Computed values

| Crystal | Symmetry | Case | Theory | Remark | Phonon frequency at 50% thermal conductivity accumulation [THz] | MFP at the 50% point of the phonon thermal conductivity accumulation function [nm] |
|---|---|---|---|---|---|---|
| zinc blende BP | F-43m | Ta_i defect, q = +1, defect density 1×10²⁰ cm⁻³, RTA at 300 K, without phonon-carrier scattering | HSE06 (partly with r2SCAN force constants) + T-matrix and Boltzmann transport | the same calculation in r2SCAN missed its lab check on dopants that give free carriers; from a small supercell, whose images affect the defect strongly | 2.6 | 120 |
| wurtzite GaN | P63mc | Mn on Ga's site, charge +2, 2 unpaired electrons, no free-carrier scattering, 1e20 defects/cm³, 300 K, relaxation-time approximation | HSE06 (partly with r2SCAN force constants) + T-matrix and Boltzmann transport | the same calculation in r2SCAN missed its lab check on dopants that give free carriers; the defect's scattering is probably a little low; leaves out scattering by the defect's spin or reorientation; the change in the bonds probably reaches beyond the atoms calculated; from a small supercell, whose images affect the defect strongly | 2.3 | 930 |
| c-BN | - | copper incorporated on the boron sublattice, charge state -1, 1 unpaired electron, free-carrier scattering neglected, defect concentration 1 × 10²⁰ cm⁻³, T = 300 K, RTA | HSE06 (partly with r2SCAN force constants) + T-matrix and Boltzmann transport | the same calculation in r2SCAN missed its lab check on dopants that give free carriers; the defect's scattering is probably a little low; leaves out scattering by the defect's spin or reorientation; rough, as its electronic state depends on the k-points; the force constants are rough | 9.9 | 63 |
| MgO | - | Pd_Mg defect, neutral defect with 2 unpaired electrons, concentration 1 × 10²⁰ cm⁻³, T = 300 K, RTA | PBEsol (partly with r2SCAN force constants) + T-matrix and Boltzmann transport | the same calculation in r2SCAN missed its lab check; leaves out scattering by the defect's spin or reorientation | 6.8 | 22 |
| zinc-blende AlP | F-43m | B on P's site, neutral, 2 unpaired electrons, 1e20 defects/cm³, 300 K, relaxation-time approximation | r2SCAN + T-matrix and Boltzmann transport | this method missed its lab check; leaves out scattering by the defect's spin or reorientation; rough, as its electronic state depends on the k-points | 3.5 | 61 |
| GaAs | - | Zn_i defect, charge state +1, 1 unpaired electron, free-carrier scattering neglected, defect concentration 1 × 10²⁰ cm⁻³, T = 300 K, RTA | HSE06 (partly with r2SCAN force constants) + T-matrix and Boltzmann transport | the same calculation in r2SCAN missed its lab check on dopants that give free carriers; the defect's scattering is probably a little low; leaves out scattering by the defect's spin or reorientation; from a small supercell, whose images affect the defect strongly | 1.4 | 230 |
| C | Fd-3m | Mg_C defect, neutral defect with 2 unpaired electrons, concentration 1 × 10²⁰ cm⁻³, T = 300 K, RTA | r2SCAN + T-matrix and Boltzmann transport | this method missed its lab check; leaves out scattering by the defect's spin or reorientation; rough, as its spin state depends on the k-points; rough, as a distortion around the defect is nearly unstable; sensitive to a small gap between the defect's levels | 14 | 62 |
| AlN | - | Fe_i defect, charge state +3, 1 unpaired electron, free-carrier scattering neglected, defect concentration 1 × 10²⁰ cm⁻³, T = 300 K, RTA | PBEsol (partly with r2SCAN force constants) + T-matrix and Boltzmann transport | the same calculation in r2SCAN missed its lab check on dopants that give free carriers; the defect's scattering is probably a little low; leaves out scattering by the defect's spin or reorientation | 3.2 | 450 |